Computed values

Compound	Symmetry	Case	Theory	Remark	Result
W2MoS6	-	sheet	SCAN	-	calculated electronic band gap 1.71 eV
Sc4ZrCd5	P4/mmm	same cell size and shape as Sc4ZrZn5	DFT-PBEsol	-	density of states within about 0.2 eV of the Fermi energy 1.117 states/eV per atom
YGaO3	Imma	-	hybrid DFT (HSE06)	-	calculated minimum direct band gap 5.708 eV
PbH3BrClF	Pnma	-	r2SCAN+rVV10	-	CBM effective mass 1.63 m₀
YMn3Ga9	C2/m	-	SevenNet-0 (machine-learned potential)	without LO-TO splitting	top zone-centre optical mode 250 cm-1
K2CaPbCl6	Fm-3m	-	DFT-PBEsol	without LO-TO splitting	top zone-centre optical mode 280 cm-1
TiAlO3	R-3	-	DFT (r2SCAN)	-	magnetic moment 0.20 μB/atom
Zr4PdPt3Ge4	Pm	-	DFT (r2SCAN)	-	V/N 17.1 A^3/atom
RuCu3Al6	P3m1	shear strain of +1.2% between the [1-100] and [0001] directions	DFT (LDA)	-	density of states within about 0.2 eV of the Fermi energy 0.205 states/eV per atom
NpCuPO	P4/nmm	+0.8% uniaxial strain along [001]	DFT-PBEsol	-	density of states within about 0.2 eV of the Fermi energy 1.347 states/eV per atom; near-EF spin polarization 95.47 %; largest atomic spin magnetic moment 3.191 Bohr magnetons; energy difference ΔE with respect to the unstrained lattice 0.333 meV atom⁻¹; uniaxial stress (+ tensile, − compressive) 1.172 GPa
Ba3Au2Zn2P4	P-3m1	at 8 GPa	DFT (r2SCAN)	-	lattice parameter a 4.190 angstrom; lattice parameter c 15.94 angstrom; volumetric mass density 7.267 g/cm3; average nearest-neighbor distance ⟨dNN⟩ 2.624 angstrom; minimum first-shell distance around Ba 3.119 angstrom; maximum first-shell Ba–neighbour separation r_max 3.542 angstrom
NbVSi3C5	P3m1	-	SevenNet-l3i5 (machine-learned potential)	-	C44 43.89 GPa; Poisson's ratio (Voigt–Reuss–Hill average) 0.342; polycrystalline longitudinal elastic wave velocity vl 8.151 km/s; vt (polycrystal) 4.000 km/s; ΘD (elastic) 593.8 K